{"compound": "rutile TiO₂ supercell (8 formula units) with 1 Al substituting for Ti and 1 F for O", "system": "film orientation: (001), biaxial strain: 0%, space group: Cm, configuration: lowest in energy found", "method": "DFT (PBEsol)", "remark": "not checked against measurements", "theoretical electronic band gap [eV]": 2.07}
{"compound": "bixbyite In₂O₃", "space_group": "Ia-3, #206", "system": "N in an interstitial position, charge 0, spin 1/2, about C1 symmetry, nucleus: In with 6 O at 2.12 to 2.34 Å and 1 N at 2.13 Å, 2.13 Å from the atom with the most spin", "method": "DD-PBE0 on HSE06 geometries", "remark": "the isotropic part lacks core polarization", "¹¹⁵In isotropic hyperfine constant [MHz]": -83.8, "axial hyperfine parameter b for indium-115 (with A∥ = a + 2b) [MHz]": -1.55}
{"compound": "change from [Sc(OH)₃(H₂O)₃] (distorted octahedron, spin multiplicity 1) to [Sc(OH)₃(H₂O)₂] (trigonal bipyramid, spin multiplicity 1) in aqueous medium", "system": "balanced with H2O(l)", "method": "PBE0-D3(BJ)/SMD//B3LYP-D4 with no outer waters", "remark": "not checked against measurements", "standard ΔG at 25 °C [kJ/mol]": 7.1}
{"compound": "reaction Mo((CH3)3CN)* → Mo* + (CH3)3CN* on Si-terminated hexagonal MoSi2(10-11)", "method": "RPBE//rev-vdW-DF2", "remark": "this method puts whole depositions too far uphill", "reaction energy relative to isolated adsorbed species, without coadsorbate interactions [eV]": 0.65}
{"compound": "Ga-doped SiGe (F-43m, 3.7×10²⁰ cm⁻³, 1.56% of Si sites substituted)", "system": "ordered alloy, neutral dopants in a periodic supercell, undoped r2SCAN lattice parameters, without SOC", "method": "LAK on r2SCAN geometries", "remark": "not checked against measurements", "depth of the Fermi level below the VBM (pristine host, same hole density, compensating jellium) [eV]": 0.187}
{"compound": "gas-phase reaction Si(NiPr2)(OMe)3 → SiH(OMe)3 + iPrN=CMe2", "method": "PBE0-D3(BJ)", "remark": "not checked against measurements", "enthalpy change of the reaction at 298 K [kJ/mol]": 144.0, "ΔS(298 K, 1 bar) for the reaction [J/(mol K)]": 211}
{"compound": "gas-phase dissociation Te(vinyl)Cl → Te(vinyl) + Cl", "method": "CCSD(T)//ωB97X-D3(BJ)", "remark": "not checked against measurements", "BDE at 0 K [eV]": 2.57}
{"compound": "Si(100)-(2×1) slab fully H-capped at the dimers, one H per dimer atom", "system": "etch step F2(g) → F (on a further Si) + F (on its neighbour Si), with the surface's Si-Si parted (the first reaction of F2 near the Si-Si dimer bond of (*Si)2(*SiH)SiH; doped with As; As in place of a subsurface Si, two bonds from the site), surface unit cell of 1.18 nm²", "method": "rev-vdW-DF2//r2SCAN+rVV10", "remark": "not checked against measurements", "E(product) − E(separated reactants) [eV]": -6.19}
{"compound": "wurtzite GaN with Be on 8.33% of the cation sites and Zr on 8.33% of the cation sites", "system": "stress-free, one quasi-random Ga40Be4Zr4N48 cell, single domain", "method": "DFT (PBEsol)", "remark": "not checked against measurements", "elastic modulus C11 [GPa]": 315, "elastic modulus C12 [GPa]": 127, "elastic modulus C13 [GPa]": 104, "elastic modulus C33 [GPa]": 328, "elastic modulus C44 [GPa]": 81}
{"compound": "Si₂ on Al-terminated θ-CuAl₂(001)", "method": "rev-vdW-DF2", "remark": "this method missed its lab check; some starts fell apart, so it may be short-lived", "formation energy relative to SiH₄(g) and H₂(g) [eV]": -0.25}
{"compound": "gaseous SiH(OH)2", "system": "name: hydridodihydroxosilicon", "method": "ωB97X-D3(BJ)", "zero-point vibrational energy [eV]": 0.973, "lowest harmonic frequency [cm⁻¹]": 204, "highest vibrational frequency in the harmonic approximation [cm⁻¹]": 3923}
{"compound": "gaseous TaCl3(NMe2)", "system": "name: trichloro(dimethylamido)tantalum", "method": "r2SCAN-D4//ωB97X-D3(BJ)", "remark": "not checked against measurements", "vertical ionization energy [eV]": 6.72, "adiabatic ionization energy [eV]": 6.30, "EA (vertical) [eV]": 0.50}
{"compound": "bcc W(100) with one adsorbed W atom per cell", "system": "surface area per cell: 161 Å²", "method": "r2SCAN + Boltzmann transport", "remark": "this method missed its lab check; the bare face reconstructs in this cell", "fraction of drift momentum lost in surface scattering, 1 - p (0 if specular)": 0.683, "Δρ·d per surface, thick-film limit [μΩ cm nm]": 13.29, "σd (diffuse scattering, per defect) [Å²]": 41.1, "excess ρ·t over the clean surface for a normalized defect density of 1 nm⁻² [μΩ cm nm]": 8.00}
{"compound": "glassy InGaZnO₄", "system": "O vacancy (charge +1; the missing O was bonded to 2 In, 1 Ga and 1 Zn; nearest metals In at 1.8 Å, In at 2.1 Å, Ga at 2.1 Å, Zn at 2.7 Å and In at 3.1 Å)", "method": "LAK on r2SCAN geometries", "remark": "not checked against measurements; a learned potential made the glass", "second-moment width √M2 of the full In, Ga and H ESR hyperfine envelope [mT]": 286.2, "RMS field spread σB of the whole In, Ga and H EPR hyperfine pattern about its center of gravity (largest single-nucleus contribution excluded) [mT]": 119.7, "participation ratio P of the spin distribution (~170-atom cell, whole cell = 1)": 0.055}
{"compound": "SiO₂(101) surface in the α-cristobalite phase with a silanol number of 4.9 OH/nm² (single silanols)", "system": "etch step (*O)2TiF2 + HCl(g) → (*O)TiClF2 + *OH (HCl breaking the Ti-O back bond; once the site has reacted with 1 HF; Ti in place of the reacting Si atom; the site also has a dative bond to *OH), 1.63 nm² supercell", "method": "r2SCAN+rVV10", "length of the new titanium–chlorine bond in the reaction product [Å]": 2.24, "length of the new oxygen–hydrogen bond in the reaction product [Å]": 0.97}
{"compound": "gaseous HfBr4⁻", "system": "doublet, anion of: hafnium tetrabromide", "method": "ωB97X-D3(BJ)", "stockholder (Hirshfeld) charge on Hf [e]": 0.28, "Hirshfeld atomic charge of each Br [e]": -0.32, "Hirshfeld spin population on the Hf atom": 0.83, "Hirshfeld ρs per Br atom": 0.04}
{"compound": "hydroxylated α-Al₂O₃ substrate, (0001) face, bridging OH site density 15.3 nm⁻²", "system": "reaction O-H* + SiH4 → O-SiH3* + H2 (first ligand exchange), surface cell area 1.37 nm²", "method": "transition-state theory on rev-vdW-DF2//r2SCAN+rVV10", "remark": "r2SCAN+rVV10 missed its lab check on barriers", "log10(k/s⁻¹) from the adsorbed state at 300 °C": -0.7, "log10(k/s⁻¹) from the adsorbed state at 400 °C": 1.1}
{"compound": "one Zn atom on free-standing monolayer 1H-MoS2 with one Mo vacancy", "system": "where it lands, in a periodic sheet of 80 atoms", "method": "r2SCAN+rVV10", "top filled electronic level, measured from the vacuum level on the side where the atom sits [eV]": -5.83, "LUMO energy referenced to vacuum at the atom-bearing face [eV]": -5.55}
{"compound": "gaseous PF4", "method": "PBE0-D3(BJ)", "permanent electric dipole moment [D]": 0.49, "E_HOMO [eV]": -7.95, "theoretical HOMO–LUMO gap [eV]": 4.45, "zero-point correction [kJ/mol]": 31.2, "standard molar entropy at 298 K [J/(mol K)]": 303, "strongest IR band position (harmonic) [cm⁻¹]": 858}
{"compound": "the reaction MoO2(NH2)Br2* + H* → MoO2(NH2)Br* + HBr* on Mo/N-terminated β-Mo2N(001)", "method": "harmonic transition-state theory on optB88-vdW//rev-vdW-DF2", "remark": "the same calculation in rev-vdW-DF2 missed its lab check on barriers; a much lower path may exist; only an estimate, as no saddle converged", "log10 of the forward rate coefficient in s⁻¹ per surface site at 200 °C, for unit coverages of the reactants": -7.9, "log10 of the forward rate coefficient in s⁻¹ per surface site at 300 °C, for unit coverages of the reactants": -4.5, "log10 of the forward rate coefficient in s⁻¹ per surface site at 400 °C, for unit coverages of the reactants": -2.1, "log₁₀(k_−1/s⁻¹), reverse step, per site with θ = 1 for each reacting adsorbate, T = 300 °C": 3.0}
{"compound": "fluorine at the coincidence-lattice interface between the (111) face of Cu and the (0001) face of Ru", "system": "one solute atom per 0.72 nm², with Ru strained -2.7% and -2.7% to fit a 13:12 surface-cell match at 16.1° rotation", "method": "r2SCAN meta-GGA", "remark": "not checked against measurements; an idealized interface, with no sites tried inside the Ru; the conductor would break within itself first", "energy change on moving the solute from a substitutional site in bulk copper to the ruthenium fracture surface (negative if bound) [eV]": -2.38}
{"compound": "isolated system of one neutral magnesium atom and one neutral vanadium atom", "system": "head-on impact, CM-frame energies, lowest electronic state obtained", "method": "scalar-relativistic MP2", "remark": "not checked against measurements", "closest-approach distance at 1 eV [Å]": 2.092, "closest-approach distance at 3 eV [Å]": 1.840, "closest-approach distance at 30 eV [Å]": 1.181, "closest-approach distance at 300 eV [Å]": 0.629, "closest-approach distance at 1000 eV [Å]": 0.4205, "closest-approach distance at 3000 eV [Å]": 0.2681}
{"compound": "antipolar orthorhombic (Pbca) HfO₂ doped with 6.25 cat.% Al, charge-compensated by oxygen vacancies on 1.56% of the O sites", "system": "in-plane lattice fixed to the polar phase's (001) plane at -1% biaxial strain, most stable orientation of this phase, one Hf₃₀Al₂O₆₃ special quasirandom structure", "method": "DFT (PBEsol)", "remark": "not checked against measurements", "min(apc, bpc, cpc) [Å]": 4.948, "intermediate pseudocubic lattice parameter [Å]": 5.043, "length of the longest pseudocubic cell edge [Å]": 5.167}
{"compound": "clean AlN(10-10)", "system": "Mg atom (bonded to 4 C, and to 2 N and Al of the surface) of intact adsorbed MgCp2, adsorbate coverage of 1.08 per nm²", "method": "PBEsol ΔSCF on r2SCAN+rVV10 geometries", "remark": "its lab check passed, but had no case like this; partly dissociated, with a bond stretched by over 18%; its calibration, in a metal, may not carry over", "Mg 2p3/2 binding energy (referenced to the vacuum level of the adsorbate-free surface, calibrated to one measured line) [eV]": 55.63}
{"compound": "substrate-free ZrO₂ film 4 cation layers thick, cut parallel to the (110) plane of the tetragonal P42/nmc crystal", "system": "orientation given for a 3.6 × 3.6 × 5.2 Å bulk cell, uncapped, in-plane lattice optimized within the film's symmetry, areas referred to the as-cut film", "method": "r2SCAN+rVV10", "remark": "not checked against measurements; keeps its phase only while its symmetry is held", "mean interplanar spacing of cation planes 1 and 2 over both film surfaces, indexed from each surface inwards [Å]": 2.627, "mean interplanar spacing of cation planes 2 and 3 over both film surfaces, indexed from each surface inwards [Å]": 2.591}
{"compound": "isolated system of one neutral chlorine atom and one neutral vanadium atom", "system": "pair energy minus the sum of the isolated-atom energies, lowest state found", "method": "scalar-relativistic Hartree-Fock", "remark": "not checked against measurements", "interatomic potential energy U(r) at r = 0.2 Å [eV]": 7574.5, "interatomic potential energy U(r) at r = 0.25 Å [eV]": 4864.9, "interatomic potential energy U(r) at r = 0.3 Å [eV]": 3200.8, "interatomic potential energy U(r) at r = 0.35 Å [eV]": 2182.8, "interatomic potential energy U(r) at r = 0.4 Å [eV]": 1547.2, "interatomic potential energy U(r) at r = 0.45 Å [eV]": 1125.3}
{"compound": "a vacancy of Mo in free-standing monolayer 2H-MoTe2", "method": "HSE06 hybrid DFT", "remark": "not checked against measurements", "E_form (neutral, bcc Mo reference) [eV]": 4.17, "energy of formation when neutral, molybdenum-rich environment [eV]": 4.17, "energy of formation when neutral, tellurium-rich environment [eV]": 3.17}
{"compound": "amorphous indium gallium zinc oxide with an atomic ratio of In:Ga:Zn = 1:1:4", "system": "O atom (bonded to 1 In and 3 Zn; 3.63 Å from the defect) at an O vacancy holding one H (charge -1; as H on metal; the missing O was bonded to 1 Ga and 2 Zn; nearest metals Ga at 1.9 Å, Zn at 2.0 Å, Zn at 2.5 Å, Zn at 3.5 Å and Zn at 3.6 Å)", "method": "HSE06 on r2SCAN geometries", "remark": "such values missed their lab check; a learned potential made the glass; metals trap two of the electrons, and in HSE06 such forms are almost never as stable as charge +1; includes a lasting rearrangement of the glass", "¹⁷O C_Q [MHz]": -3.61}
{"compound": "sixth intermediate in the aqueous cleavage of the Si-N bond of Si(NH2)2F-NH2 (a cluster model of silicon nitride) by acid hydrolysis with H3O⁺", "system": "3 further explicit waters, etchant at 1 mol/L, associative path; at this point: adduct", "method": "ωB97M-V/SMD//B3LYP-D4", "WBI(Si–N_leaving)": 0.46, "central Si atomic charge (IAO) [e]": 1.83, "IAO partial charge of the leaving nitrogen atom [e]": -0.76}
{"compound": "glassy Ga₂O₃", "system": "O atom (bonded to 3 Ga; 2.82 Å from the defect) (the higher in shift of 2 such) at an O vacancy (charge 0; the missing O was bonded to 3 Ga; nearest metals Ga at 1.4 Å, Ga at 1.6 Å, Ga at 2.1 Å, Ga at 3.0 Å and Ga at 3.4 Å)", "method": "r2SCAN meta-GGA", "remark": "not checked against measurements; a learned potential made the glass; with the core hole its sign may differ", "initial-state O 1s core-level binding energy shift relative to the O average in the defect-free film [eV]": 0.28, "initial-state O 1s core-level shift (CLS) from the same atom's binding energy in the pristine structure [eV]": 0.42}
{"compound": "single Sn atom on suspended single-layer GaSe with one V_Se in the top face", "system": "at the first-order saddle point of the penetration path", "method": "r2SCAN+rVV10", "energy cost of deforming the sheet [eV]": 4.25}
{"compound": "amorphous indium gallium zinc oxide with an atomic ratio of In:Ga:Zn = 2:1:1", "system": "O atom (bonded to 3 In and 1 Zn; 2.50 Å from the defect) at interstitial H (charge -1; as H on metal; nearest metals In at 1.8 Å, Zn at 2.0 Å, In at 2.8 Å, In at 2.9 Å and Ga at 2.9 Å)", "method": "r2SCAN meta-GGA", "remark": "such values missed their lab check; a learned potential made the glass; usually not the lowest form at this charge", "¹⁷O C_Q [MHz]": -2.60, "η (EFG)": 0.83}